Simulation summary

Task: estimate the r2SCAN+rVV10 result for the band of the O-H stretch of weakly hydrogen-bonded OH bonded to Si (the higher in wavenumber of 2 such; 2 modes per cell) at the reacting site after the step O-SiMe3* + AlCl3 → O-AlCl2* + SiMe3Cl (earlier: SiMe3(NMe2) binds at O-H and loses NMe2 as HNMe2) on α-cristobalite SiO$_2$(101) with a single-silanol density of 4.9 nm⁻² (1.6 nm² cell) (remark: the product may have lower forms).
Answer: d$_{avg}$ of the bonds involved in the stretching mode 0.965 Å, Cartesian interatomic force constant along the bond 48.4 eV/Å² and H···O hydrogen-bond length 2.49 Å